DFT results

4H-zinc(II) sulfide, +1% uniaxial strain along [0001] | PBEsol | lattice parameter a: 3.777 Å | unit cell dimension c: 12.52 Å | ρ: 4.184 g/cm^3 | average nearest-neighbor distance: 2.323 Å | smallest first-neighbour distance of zinc: 2.322 Å | maximum distance from Zn to its first-shell neighbors: 2.334 Å [experiment: unstrained ZnS (4H, P63mc): a = 3.81, c = 12.46 Å; unstrained ZnS (hexagonal, P63mc): density = 3980 kg/m³ (298 K)]